Simulation summary

InGaAlAs3, thin (11-20)-oriented layer, ~8 Å thick, indexed on the ordered crystal's axes, outermost As replaced by N by LDA → electron affinity (EA) 4.4 eV